Computed values

1. YSc3InN5 (R3m, no. 160), under +2.25% shear between [1-100] and [0001]: PET-OMat-S (machine-learned potential) energy difference ΔE with respect to the unstrained lattice 1.897 meV per atom, tangential stress 2.188 GPa